ordered Hf0.75Zr0.25O2 (P-42m, #111), neutral O monovacancy (V_O) (next to 1 Hf and 1 Zr), pure-element reservoirs, 48-atom supercell by MACE-MPA-0 (machine-learned potential) → defect formation energy 4.31 eV